DFT results

PBEsol gives SnPtSe₄ [Imma] (remark: doubtful: the gap is so narrow that the bands may be inverted) an electron effective mass of 0.33 m_e.